| Compound | Space group | Theory | Result |
|---|---|---|---|
| Rh6Ca2Li6As7 | P-6 | r2SCAN+rVV10 | compression modulus 102 GPa |
| Pd5Bi | C2/m | r2SCAN meta-GGA | ΔH_f -0.20 eV/atom |